First-principles data

## trigonal Cd$_8$SeTe$_7$ (space group P3m1), P incorporated on the Se sublattice, 1 out of 4
r²SCAN+D4 results
remark: doubtful: it includes the strain energy of another functional's geometry
substitutional energy: 2.2 eV

## BaSrAg2Sb2 (space group P-3m1), Sn substituting for Sb, 1 in 8
WC results
remark: doubtful: it includes the strain energy of another functional's geometry
substitutional energy: 0.9 eV

## marrite (AgPbAsS$_3$), Cl incorporated on the S sublattice (3-fold site), 1 out of 12
SevenNet-l3i5 (machine-learned potential) results
substitutional energy: -0.3 eV

## WAlO4 (space group Cmmm), Re substituting for W, 1 in 4
HSE06 hybrid DFT results
remark: doubtful: a reported test of magnetic order or of stability may not show what is said of it
substitutional energy: 0.8 eV

## tetragonal HfZrIr$_4$Zn$_2$ (space group P4/mmm), Ti incorporated on the Zr sublattice, 1 out of 4
PET-OMat-S (machine-learned potential) results
substitutional energy: 0.0 eV

## Mg2AgGaTe4 (space group I-42m), Al substituting for Ga, 1 in 4
DFT-LDA results
remark: doubtful: it includes the strain energy of another functional's geometry
substitutional energy: -0.4 eV

## rhombohedral In$_6$Se$_3$S$_5$ (space group R3m), P incorporated on the S sublattice (site 1 of 3), 1 out of 10
r2SCAN meta-GGA results
substitutional energy: 0.1 eV

## hexagonal Ba$_2$Ga$_3$Si (space group P$\bar{6}$m2), Al incorporated on the Si sublattice, 1 out of 4
r2SCAN meta-GGA results
substitutional energy: 0.1 eV

## hexagonal Y$_2$RhSi$_3$ (space group P6$_3$/mmc), Ca incorporated on the Y sublattice (next to 12 Si), 1 out of 8
OFR2 results
remark: doubtful: it includes the strain energy of another functional's geometry
substitutional energy: 1.0 eV

## hexagonal NbSe$_2$ (niobium diselenide) (space group P6$_3$/mmc), Pd incorporated on the Nb sublattice (site 2 of 2), 1 out of 16
rev-vdW-DF2 results
remark: doubtful: it includes the strain energy of another functional's geometry
substitutional energy: 2.0 eV

## orthorhombic Cu$_4$TeSe$_5$ (space group Pmmn), As incorporated on the Se sublattice (next to 4 Cu), 1 out of 20
HSE06 hybrid DFT results
remark: doubtful: it includes the strain energy of another functional's geometry
substitutional energy: 0.8 eV

## orthorhombic MgZn$_3$STe$_3$ (space group Amm2), Se incorporated on the S sublattice, 1 out of 4
DFT-LDA results
remark: doubtful: it includes the strain energy of another functional's geometry
substitutional energy: 0.1 eV

## orthorhombic NbMo$_{11}$Al$_4$ (space group Amm2), Cd incorporated on the Al sublattice (next to 11 Mo and 1 Nb), 1 out of 8
PET-MAD-S 1.6 (machine-learned potential) results
substitutional energy: 2.5 eV

## Hf5Ge3 (space group P63/mcm), Au substituting for Hf (15-fold site), 1 in 20
HSE06 hybrid DFT results
substitutional energy: 1.7 eV

## rocksalt indium monotelluride, S incorporated on the Te sublattice, 1 out of 16
SevenNet-0 (machine-learned potential) results
substitutional energy: -0.1 eV

## rhombohedral In$_2$Al$_5$P$_3$As$_4$ (space group R3m), Sb incorporated on the As sublattice (site 3 of 4), 1 out of 12
r²SCAN+SOC results
remark: doubtful: it includes the strain energy of another functional's geometry
substitutional energy: 0.8 eV